Calculations on a surface In atom (bonded to 4 O, and to 2 F of the adsorbate; 1.3 Å below the adsorbate-free surface's top heavy atom) beside intact adsorbed WF6 on amorphous InGaZnO$_{4}$ with a surface OH density of 6.9 nm⁻² (coverage 0.86 per nm²) with PBEsol ΔSCF on r²SCAN+rVV10 geometries (remark: its lab check passed, but had no case like this; one small patch, and a learned potential made the glass; the surface is metastable, as it has a lower form; a bond of the surface opens) yield a ΔE$_{B}$(In 3d5/2) relative to the substrate line of 0.75 eV. With r²SCAN ΔSCF on r²SCAN+rVV10 geometries, we obtain for an In atom (in C6H20InN3; bonded to 3 N, and to 2 O of the surface) of reacted In(NMe2)3 (turned into C6H20InN3 (with H2 from the slab, on O)) on α-cristobalite SiO2(101) with 4.9 single silanols per nm² (coverage 0.61 per nm²) (remark: not checked against measurements; other products may be lower) a core-level In 3d5/2 binding-energy shift (relative to In bonded to 3 N in gaseous In(NMe2)3) of 0.58 eV, an initial-state part of the In 3d5/2 shift (relative to In bonded to 3 N in gaseous In(NMe2)3) of 1.02 eV and a final-state (screening) part of the In 3d5/2 shift (relative to In bonded to 3 N in gaseous In(NMe2)3) of -0.44 eV.